DFT results

MoO2Br2* + Al* → MoO2Br* + AlBr* step on the (321) surface of Mo
functional: rev-vdW-DF2
remark: the barrier may be too low, as DFT didn't follow the whole path
Mo-Br separation at the saddle point for the dissociating bond: 4.98 Å
bromine-aluminum distance in the activated complex (bond being formed): 2.42 Å
imaginary frequency of the transition state (magnitude, rigid slab): 9 1/cm
total net Bader charge of the adsorbed species in the TS geometry: -1.64 e
ZPE(TS) − ZPE(reactant state): -0.01 eV